YMgB4 (P6/mmm), 1 + 1 superlattice by MS-PBEl → formation energy per atom -0.3 eV atom⁻¹
CuGaSe2 (P42/m) by r²SCAN → formation energy per atom -0.4 eV atom⁻¹ [observed: CuGaSe2 (I-42d): formation enthalpy = -316.6 kJ/mol]
Mg3ZnS4 (R-3m) by optB86b-vdW → formation energy per atom -1.4 eV atom⁻¹
MgZn5 (P-6m2) by HSE → formation energy per atom 0.0 eV atom⁻¹
SrAl2O4 (Ama2) by DFT-LDA (remark: doubtful: it includes the strain energy of another functional's geometry) → formation energy per atom -3.4 eV atom⁻¹ [observed: SrAl2O4 (P21): formation enthalpy = -2340.5 kJ/mol (298 K)]
Na4HF3 (Pm-3m) by GGA-PBEsol → formation energy per atom -2.1 eV atom⁻¹
NaAlSiSe4 (I-4) by AM05 → formation energy per atom -0.8 eV atom⁻¹
Hf2Nb3V3S12 (P1) by r2SCAN-L (remark: doubtful: it includes the strain energy of another functional's geometry) → formation energy per atom -1.2 eV atom⁻¹
cubic BaF2 (Fm-3m), started as fluorite by r²SCAN → formation energy per atom -4.2 eV atom⁻¹ [observed: formation enthalpy = -286 kcal/mol (298 K)]
La2ScCu (P4mm) by GGA-PBEsol → formation energy per atom 0.0 eV atom⁻¹
Ti3Co2Ga (P4/mmm) by vdW-DF-cx → formation energy per atom -0.4 eV atom⁻¹
HfMoTi2N4 (Pmm2) by PET-MAD-S 1.6 (machine-learned potential) → formation energy per atom -1.6 eV atom⁻¹
Zn2Sc2Zr (I4/mmm) by SevenNet-l3i5 (machine-learned potential) → formation energy per atom -0.2 eV atom⁻¹
Zn4TeSeCl4 (C2/m) by rVV10 → formation energy per atom -0.8 eV atom⁻¹
Ga5AlSb6 (C222) by vdW-DF3-opt1 (remark: doubtful: it includes the strain energy of another functional's geometry) → formation energy per atom -0.1 eV atom⁻¹
LaRhF6 (R-3) by GGA-PBEsol → formation energy per atom -2.8 eV atom⁻¹
In2Al3P4As (R3m) by r2SCAN+D4 (remark: doubtful: it includes the strain energy of another functional's geometry) → formation energy per atom -0.5 eV atom⁻¹
Sc4AlIn3O12 (P-1) by HSE → formation energy per atom -2.7 eV atom⁻¹
Hg7Sn (Fm-3m) by GGA-PBEsol → formation energy per atom 0.0 eV atom⁻¹
Mo2CuRh (Pmm2) by PET-OMat-S (machine-learned potential) → formation energy per atom 0.0 eV atom⁻¹
GaMg2Ge (R3m) by GGA-PBEsol → formation energy per atom 0.0 eV atom⁻¹
CoPb2 (I4/mcm) by optB88-vdW → formation energy per atom 0.3 eV atom⁻¹
Pb2Sn2Se2TeS (Cm) by rSCAN (remark: doubtful: it includes the strain energy of another functional's geometry) → formation energy per atom -0.5 eV atom⁻¹
MgLaPdSi2 (I-4m2) by GGA-PBEsol → formation energy per atom -0.8 eV atom⁻¹